First-principles data

compound	case	method	remark	result
rhombohedral yttrium oxyfluoride	Ni(i) defect	r²SCAN	-	dNN(Ni–O) at q = +4 1.96 Å; dNN(Ni–O) at q = +3 1.95 Å; dNN(Ni–O) at q = +2 2.16 Å; dNN(Ni–O) at q = +1 1.98 Å; dNN(Ni–O) at q = 0 1.95 Å
rutile germanium dioxide	Ni(i) defect	DD-RSH-CAM	this charge state isn't settled	dNN(Ni–O) at q = +4 1.74 Å; dNN(Ni–O) at q = +3 1.74 Å; dNN(Ni–O) at q = +2 1.85 Å